| Crystal | Space group | System | Functional | Remark | Result |
|---|---|---|---|---|---|
| ordered Ga0.5Al0.5Sb | #115 | Mn_Ga, ordered phase of the alloy, optimal growth conditions for incorporation, chemical potentials of -0.43 eV (Mn) and -0.24 eV (Ga) relative to their elemental references | r²SCAN+rVV10 with HSE06 band edges | not checked against measurements | charge-state 0 formation energy (EF at the VB maximum) 1.20 eV; charge-state -1 formation energy (EF at the VB maximum) 1.29 eV; formation energy with the Fermi level at midgap 0.74 eV |
| ordered Ga0.875Al0.125As | #216 | Mn_Al, ordered phase of the alloy, optimal growth conditions for incorporation, chemical potentials of -1.03 eV (Mn) and -1.25 eV (Al) relative to their elemental references | r²SCAN with HSE06 band edges | not checked against measurements | charge-state 0 formation energy (EF at the VB maximum) 1.07 eV; charge-state -1 formation energy (EF at the VB maximum) 1.35 eV; formation energy with the Fermi level at midgap 0.61 eV |
| Ga3AlP4 | P-43m | Ce on Ga's site, an ordered alloy, in the growth that favours it most, with chemical potentials relative to the elements of -3.47 eV for Ce and -0.95 eV for Ga | r²SCAN with HSE06 band edges | the defect may not keep this charge in a larger cell; not checked against measurements | charge-state +2 formation energy (EF at the VB maximum) 3.19 eV; charge-state -2 formation energy (EF at the VB maximum) 8.55 eV |
| bixbyite Sc2O3 | - | Pt_i, optimal growth conditions for doping, Pt at 0 eV on a chemical-potential scale where the pure element is 0 | r²SCAN with HSE06 band edges | a lower state may be missing; the guest may have taken a host atom's site; not checked against measurements | charge-state -2 formation energy (EF at the VB maximum) 14.31 eV |
| Al7BN8 | Cm | interstitial Mn, an ordered alloy, in the growth that favours it most, with chemical potentials relative to the elements of -0.09 eV for Mn | r²SCAN with HSE06 band edges | a lower state may be missing; the host itself is unstable; the chemical potentials are unsure; not checked against measurements | charge-state +2 formation energy (EF at the VB maximum) -1.84 eV; charge-state +1 formation energy (EF at the VB maximum) -0.07 eV; charge-state 0 formation energy (EF at the VB maximum) 3.49 eV; charge-state -1 formation energy (EF at the VB maximum) 6.83 eV; charge-state -2 formation energy (EF at the VB maximum) 12.04 eV; charge-state -3 formation energy (EF at the VB maximum) 17.49 eV |
| Pb2ZrTiO6 (lead zirconium titanium oxide) | #160 | Co_Zr, best-case growth conditions for incorporation, μ_Co = -1.77 eV and μ_Zr = -9.04 eV with the elemental standard states as zero | r²SCAN with HSE06 band edges | not checked against measurements | charge-state -3 formation energy (EF at the VB maximum) 6.87 eV; formation energy with the Fermi level at midgap -0.13 eV |
| ordered Mg0.125Zn0.875Se | #216 | Au_Zn, ordered alloy, Wyckoff 4b, NN: 4 Se, d_avg = 2.47 Å, growth limit of lowest defect formation energy, Δμ(Au) = -0.23 eV, Δμ(Zn) = -1.67 eV vs. elements | r²SCAN with HSE06 band edges + a polaron self-interaction correction | not checked against measurements | charge-state 0 formation energy (EF at the VB maximum) 1.13 eV |
| B-Nb2O5 | - | Co_Nb, using elemental reference phases for the atomic chemical potentials | HSE06 | an unsure finite-size correction; a hybrid suits this metal reservoir poorly; not checked against measurements | charge-state +5 formation energy (EF at the VB maximum) 3.38 eV |
| hexagonal CdSe | - | Ca_Cd, best-case growth conditions for incorporation, μ_Ca = -3.2 eV and μ_Cd = 0 eV with the elemental standard states as zero | r²SCAN+rVV10 with HSE06 band edges | not checked against measurements | charge-state 0 formation energy (EF at the VB maximum) 0.84 eV; formation energy with the Fermi level at midgap 0.84 eV |
| InN (indium nitride) | - | Mn_i, Mn chemical potential of -1.12 eV relative to its elemental reference | r²SCAN with HSE06 band edges | an unsure finite-size correction; a lower state may be missing; the defect may not keep this charge in a larger cell; not checked against measurements | charge-state +4 formation energy (EF at the VB maximum) 0.63 eV |
| rhombohedral BaTiO3 | - | La_Ba, using elemental reference phases for the atomic chemical potentials | HSE06 | not converged with the cell's size; a hybrid suits this metal reservoir poorly; not checked against measurements | charge-state 0 formation energy (EF at the VB maximum) -0.86 eV |
| trigonal LiNbO3 | - | Bi_Li, best-case growth conditions for incorporation, μ_Bi = 0 eV and μ_Li = -2.58 eV with the elemental standard states as zero | r²SCAN with HSE06 band edges | an unsure finite-size correction; not checked against measurements | charge-state +4 formation energy (EF at the VB maximum) -9.08 eV |
| HfSiO4 | I41/amd | Pt on Hf's site, with the pure elements as reservoirs | HSE06 | a hybrid suits this metal reservoir poorly; not checked against measurements | charge-state -2 formation energy (EF at the VB maximum) 19.81 eV; charge-state -4 formation energy (EF at the VB maximum) 31.19 eV |
| 2H-MoTe2 | #194 | Li_Mo, best-case growth conditions for incorporation, μ_Li = -1.77 eV and μ_Mo = -0.92 eV with the elemental standard states as zero | r²SCAN+rVV10 with HSE06 band edges | not checked against measurements | charge-state 0 formation energy (EF at the VB maximum) 3.27 eV; charge-state -1 formation energy (EF at the VB maximum) 3.74 eV; charge-state -2 formation energy (EF at the VB maximum) 4.63 eV; charge-state -3 formation energy (EF at the VB maximum) 5.68 eV; formation energy with the Fermi level at midgap 3.15 eV |
| MgAl2O4 spinel | - | Ni_i, using elemental reference phases for the atomic chemical potentials | HSE06 | a lower state may be missing; a hybrid suits this metal reservoir poorly; not checked against measurements | charge-state -2 formation energy (EF at the VB maximum) 20.18 eV |
| ordered In0.5Al0.5P | #115 | Zr_In, best-case growth conditions for incorporation, μ_Zr = -2.99 eV and μ_In = -0.62 eV with the elemental standard states as zero | r²SCAN with HSE06 band edges + a polaron self-interaction correction | not checked against measurements | charge-state 0 formation energy (EF at the VB maximum) 2.44 eV |